1. V_O with added F near the a-Hf₀.₅Zr₀.₅O₂/a-SiO₂ interface, d_int = 0.3 Å (in a-Hf₀.₅Zr₀.₅O₂, from interface #1): HSE06 (remark: one site in one model; a metastable level; this method missed its lab check) transition level above valence band of amorphous Hf0.5Zr0.5O2 (+1/0) 4.68 eV